crystal, symmetry, theory, magnetization M [μB/atom], experiment
CaSiN2 (calcium silicon nitride), P2_12_12_1, HSE06, 0.00, -
MnPdAc2O6, R-3, r2SCAN+U, 0.00, -
EuAu2InO4, P2/m, r2SCAN, 0.75, -
ordered Cs0.5Li0.5ScS2, R-3m, r2SCAN+rVV10, 0.00, -
Zn3Al2Se6, R3, r2SCAN, 0.00, -
Ag3NbTe4, P-43m, r2SCAN, 0.00, -
AgO (silver monoxide), P2_1/c, PBE, 0.00, -
KNbWO6, Pm, r2SCAN, 0.00, -
MnNiGa, P4/nmm, r2SCAN, 0.00, -
SrRu4Rh2As4, Amm2, PBE, 0.00, -
perovskite rubidium trifluoromanganate, Pm-3m, HSE06, 0.00, -
Fe2TiO4, C2/c, r2SCAN+U, 0.00, "Fe2TiO4 (spinel, Fd-3m): saturation moment per atom = 0.0514 μB"
CaLa2Te4, I-42d, r2SCAN+rVV10, 0.00, -
CuGaI2Br2, C2, r2SCAN+rVV10, 0.00, -
AgPb2Br5, C2/c, PBE, 0.00, -
Li2CaAu4, I4/mmm, r2SCAN, 0.00, -